Computed values

elementary step SiI2CH3* → SiICH3* + I* on the Si-terminated (210) surface of TiSi (cell with b < c < a) / harmonic transition-state theory on optB88-vdW//rev-vdW-DF2 (remark: the same calculation in rev-vdW-DF2 missed its lab check on barriers) / log10 k_f(200 °C) in s⁻¹ 12.3 / log10 k_f(300 °C) in s⁻¹ 12.4 / log10 k_f(400 °C) in s⁻¹ 12.5 / log10 k_b (s⁻¹ per site, unit coverages) at 300 °C 12.8
Cd–Ta pair (neutral atoms, isolated), lowest electronic state found, relative to the separate atoms / scalar-relativistic PBE0 (remark: not checked against measurements; lacks spin-orbit coupling, which matters here) / interatomic potential at 1.1 Å 163.7 eV / interatomic potential at 1.2 Å 106.3 eV / interatomic potential at 1.3 Å 69.97 eV / interatomic potential at 1.4 Å 46.53 eV / interatomic potential at 1.5 Å 31.21 eV / interatomic potential at 1.6 Å 21.08 eV
gaseous HfS, name: hafnium monosulfide / ωB97X-D3(BJ) / Hirshfeld atomic charge of Hf 0.39 e / Hirshfeld atomic charge of S -0.39 e
monoclinic HfO2 (space group P2_1/c), Cu on the Hf site (Cu_Hf), charge -2, spin 1/2, about C1 symmetry, nucleus: Hf with 7 O at 2.01 to 2.27 Å, 3.6 Å from the atom with the most spin / r2SCAN on HSE06 geometries (remark: hardly checked against measurements for such a metal; the isotropic part lacks core polarization) / Hf-177 isotropic HFCC 9.26 MHz / b(¹⁷⁷Hf) in A∥ = a + 2b 0.72 MHz
BaAg5 (space group P6/mmm) / r²SCAN (remark: not checked against measurements) / specific Sharvin conductance, (0001) plane 0.679 ×10¹⁵ S/m² / specific Sharvin conductance, (10-10) plane 0.393 ×10¹⁵ S/m² / specific Sharvin conductance, (11-20) plane 0.415 ×10¹⁵ S/m² / specific Sharvin conductance, (10-11) plane 0.596 ×10¹⁵ S/m² / mean ballistic G/A, averaged over all planes 0.516 ×10¹⁵ S/m²
Mo, substitutional Y (Y_Mo) / RPBE (remark: the same calculation in PBEsol missed its lab check) / trace of the relaxation volume tensor 8.1 Å3 / strain derivative of the formation energy under tensile biaxial strain in the (110) plane -141 meV/% / strain derivative of the defect formation energy under uniaxial tension along [100] -63 meV/%
a-In–Ga–Zn–O with cation ratio In:Ga:Zn = 5:1:6, random atom, defect-free / HSE06 ΔSCF on r2SCAN geometries (remark: not checked against measurements; a learned potential made the glass) / ΔE_B(Ga 2p) relative to the Ga average in the defect-free film (mean of 8 sites) -0.04 eV / Ga 2p core-level binding energy shift relative to the Ga average in the defect-free film (minimum over 8 sites) -0.21 eV / Ga 2p core-level binding energy shift relative to the Ga average in the defect-free film (maximum over 8 sites) 0.15 eV / 1σ scatter in ΔE_B(Ga 2p) over 8 sites 0.14 eV / Ga 2p ⟨ΔE_b⟩ over the 5 sites with bonds to 4 O (zero at the mean Ga binding energy of the film without defects) -0.05 eV / Ga 2p ⟨ΔE_b⟩ over the 3 sites with bonds to 5 O (zero at the mean Ga binding energy of the film without defects) -0.02 eV
fluorosilicate glass (SiOF) with 7% F (modelled as Si36F8O68), reaction Si-F + HBr → Si-Br + HF of one molecule with one Si-F bond, at one 1.57 Å bond picked as typical, with the attacked Si bonded to 1 F and 3 O, and the leaving F to 1 Si, in the product / r2SCAN+rVV10 (remark: the glass is a bond-switching model) / atoms-in-molecules (AIM) charge on the Si undergoing attack 3.15 e / QTAIM charge of the molecule's Br atom -0.67 e
NaCl-type SnSb, r2SCAN structure / GGA-PBEsol (remark: without dispersion, so weakly bound layers or chains may lie too far apart) / average Fermi velocity 14.2 ×10⁵ m/s
the gas-phase dissociative electron attachment e⁻ + SnH2(OMe)2 → SnH2(OMe)⁻ + OCH3 / PBE0-D3(BJ)//ωB97X-D3(BJ) (remark: not checked against measurements) / thermodynamic threshold energy at 0 K 1.00 eV
fragmentation of adsorbed Al(CH3)3I into Al(CH3)2I and CH3 adspecies on Al-terminated Al3Ti(110) / r2SCAN+rVV10//rev-vdW-DF2 (remark: this method puts whole depositions too far uphill; an adsorbate has partly split) / ΔE_r (each adsorbed species calculated separately) -0.38 eV
MoP (space group P-6m2), unsupported (0001) film with a thickness of 1.75 nm, made, 11 atomic layers, both faces Mo-terminated / RPBE on rescaled r2SCAN geometries (remark: this method missed its lab check on elements' work functions) / WF 3.92 eV
elementary step SiClI* + * → SiI* + Cl* on tetragonal WSi2(112) with Si termination / harmonic transition-state theory on optB88-vdW//rev-vdW-DF2 (remark: the same calculation in rev-vdW-DF2 missed its lab check on barriers) / log10 k_f(200 °C) in s⁻¹ 9.1 / log10 k_f(300 °C) in s⁻¹ 9.7 / log10 k_f(400 °C) in s⁻¹ 10.1 / log10 k_b (s⁻¹ per site, unit coverages) at 300 °C 7.0
4H-SiC(0001) with 1 ML of OH (one atop each surface Si), reaction O-H* + MoCl5 → O-MoCl4* + HCl, 0.98 nm² cell, gas at 10 Pa / transition-state theory on optB88-vdW//r2SCAN+rVV10 (remark: not checked against measurements; on the hexagonally stacked one of this polytype's two terraces) / E_a,des of the gaseous product at 250 °C (Arrhenius) 0.28 eV / log10 k_des (k_des in s⁻¹) for the gaseous product at 250 °C 11.7
MoO(OH)N* → MoO2N* + H* on the Mo/N-terminated β-Mo2N(001) surface / harmonic transition-state theory on rev-vdW-DF2 (remark: this method missed its lab check on barriers) / log10 k_f(200 °C) in s⁻¹ 1.1 / log10 k_f(300 °C) in s⁻¹ 3.0 / log10 k_f(400 °C) in s⁻¹ 4.3 / log10 k_b (s⁻¹ per site, unit coverages) at 300 °C -1.1
Al3Sc (space group Pm-3m), free-standing 3.03 nm thick (110) film, 21 atomic layers, both faces Al-terminated / PBEsol on rescaled r2SCAN geometries (remark: not checked against measurements) / per-atom excess energy E_exc vs. bulk (0 K, extra atoms vs. Al metal) 0.099 eV atom⁻¹ / excess energy per unit nominal surface area at 0 K with metallic aluminum as the reference for surplus atoms 1.42 J m-2